An O atom (bonded to 1 In, 1 Ga and 1 Zn at 1.82 to 2.10 Å) (the lower in coupling of 2 such) in amorphous InGaZnO4 (a-InGaZnO4) (sample 5, generated by quenching, no defect introduced) was studied in LAK on r2SCAN geometries (remark: such values missed their lab check; a learned potential made the glass), where its ¹⁷O quadrupolar coupling constant C_Q equals 5.30 MHz.
An O atom (bonded to 3 In and 1 Zn; 3.85 Å from the defect) at interstitial H (charge -1; as a hydroxyl; nearest metals In at 2.6 Å, In at 2.6 Å, In at 3.2 Å, Ga at 3.3 Å and Zn at 3.7 Å) in a-In–Ga–Zn–O with cation ratio In:Ga:Zn = 3:1:1 was studied in LAK on r2SCAN geometries (remark: such values missed their lab check; a learned potential made the glass; metals trap two of the electrons, and in HSE06 such forms are almost never as stable as charge +1), where its ¹⁷O quadrupolar coupling constant C_Q equals 2.43 MHz.
Within LAK on r2SCAN geometries, an O atom (bonded to 2 In and 1 Zn; 2.65 Å from the defect) at interstitial H (charge -1; as H on metal; nearest metals Zn at 1.7 Å, Zn at 1.7 Å, In at 2.5 Å, Ga at 3.0 Å and Zn at 3.2 Å) in amorphous In-Ga-Zn oxide (In:Ga:Zn = 2:1:1) (remark: such values missed their lab check; a learned potential made the glass; usually not the lowest form at this charge) is found to have a ¹⁷O quadrupolar coupling constant C_Q of 2.67 MHz.
Within HSE06 on r2SCAN geometries, an O atom (bonded to 3 In at 2.08 to 2.14 Å) in a-In–Ga–Zn–O with cation ratio In:Ga:Zn = 5:1:6 (sample 3, generated by quenching, no defect introduced) (remark: such values missed their lab check; a learned potential made the glass) is found to have a ¹⁷O quadrupolar coupling constant C_Q of 3.85 MHz.
Within LAK on r2SCAN geometries, an O atom (bonded to 1 In and 3 Zn; 2.84 Å from the defect) at an O vacancy holding one H (charge -1; as H on metal; the missing O was bonded to 1 In, 1 Ga and 1 Zn; nearest metals Ga at 1.4 Å, In at 1.8 Å, Zn at 2.2 Å, In at 3.2 Å and Zn at 3.3 Å) in a-In–Ga–Zn–O with cation ratio In:Ga:Zn = 4:2:3 (remark: such values missed their lab check; a learned potential made the glass; it may ionize in a larger cell; metals trap two of the electrons, and in HSE06 such forms are almost never as stable as charge +1) is found to have a ¹⁷O quadrupolar coupling constant C_Q of -1.44 MHz.
Within LAK on r2SCAN geometries, an O atom (bonded to 2 In and 2 Ga; 2.50 Å from the defect) at interstitial H (charge -1; as H on metal; nearest metals Ga at 1.7 Å, In at 2.3 Å, Ga at 2.5 Å, In at 2.8 Å and In at 3.1 Å) in amorphous In-Ga oxide (In:Ga = 1:5) (remark: such values missed their lab check; a learned potential made the glass; usually not the lowest form at this charge) is found to have a ¹⁷O quadrupolar coupling constant C_Q of 2.38 MHz.
An O atom (bonded to 2 In, 1 Ga and 1 Zn; 2.74 Å from the defect) at interstitial H (charge +1; as a hydroxyl; nearest metals In at 2.5 Å, Zn at 2.5 Å, Zn at 2.5 Å, Ga at 2.9 Å and In at 3.2 Å) in amorphous In-Ga-Zn oxide (In:Ga:Zn = 1:1:2) was studied in LAK on r2SCAN geometries (remark: such values missed their lab check; a learned potential made the glass), where its ¹⁷O quadrupolar coupling constant C_Q equals -3.38 MHz.
An O atom (bonded to 3 In and 1 Zn; 3.04 Å from the defect) at interstitial H (charge -1; as H on metal; nearest metals In at 1.7 Å, In at 2.2 Å, Zn at 2.3 Å, Zn at 3.4 Å and In at 3.5 Å) in amorphous In-Ga-Zn oxide (In:Ga:Zn = 10:1:1) was studied in r2SCAN (remark: such values missed their lab check; a learned potential made the glass; usually not the lowest form at this charge; includes a lasting rearrangement of the glass), where its ¹⁷O quadrupolar coupling constant C_Q equals 1.94 MHz and its quadrupolar asymmetry parameter η_Q equals 0.69.
An O atom (bonded to 4 In; 3.04 Å from the defect) at interstitial H (charge -1; as a hydroxyl; nearest metals In at 2.7 Å, In at 2.8 Å, In at 2.8 Å, In at 2.8 Å and In at 2.9 Å) in amorphous InZnO_x (In/Zn = 5/1) was studied in HSE06 on r2SCAN geometries (remark: such values missed their lab check; a learned potential made the glass; metals trap two of the electrons, and in HSE06 such forms are almost never as stable as charge +1; includes a lasting rearrangement of the glass), where its ¹⁷O quadrupolar coupling constant C_Q equals 1.48 MHz.
An O atom (bonded to 3 In at 2.07 to 2.14 Å) in a-In–Ga–Zn–O with cation ratio In:Ga:Zn = 3:1:2 (sample 4, generated by quenching, no defect introduced) was studied in r2SCAN with semicore states (remark: such values missed their lab check; a learned potential made the glass), where its ¹⁷O quadrupolar coupling constant C_Q equals 2.64 MHz.
Within r2SCAN with semicore states, an O atom (bonded to 1 In and 2 Ga at 1.84 to 2.27 Å) in a-In–Ga–Zn–O with cation ratio In:Ga:Zn = 1:2:1 (sample 3, generated by quenching, no defect introduced) (remark: such values missed their lab check; a learned potential made the glass) is found to have a ¹⁷O quadrupolar coupling constant C_Q of 4.39 MHz.
Within r2SCAN with semicore states, an O atom (bonded to 2 In and 2 Zn at 2.04 to 2.12 Å) in amorphous InZnO_x (In/Zn = 1/1) (sample 1, generated by quenching, no defect introduced) (remark: such values missed their lab check; a learned potential made the glass) is found to have a ¹⁷O quadrupolar coupling constant C_Q of -1.95 MHz.
An O atom (bonded to 1 In and 3 Ga; to 3 Ga without the defect; 3.65 Å from the defect) at an O vacancy holding two H (charge 0; as two H on metals; the missing O was bonded to 2 In, 1 Ga and 1 Zn; nearest metals In at 1.6 Å, Ga at 1.8 Å, Zn at 2.7 Å, In at 3.3 Å and Ga at 3.8 Å) in amorphous In-Ga-Zn oxide (In:Ga:Zn = 1:3:2) was studied in HSE06 on r2SCAN geometries (remark: such values missed their lab check; a learned potential made the glass; the structure isn't a minimum in HSE06; includes a lasting rearrangement of the glass; the sign means little, as η is near 1), where its ¹⁷O quadrupolar coupling constant C_Q equals -1.96 MHz.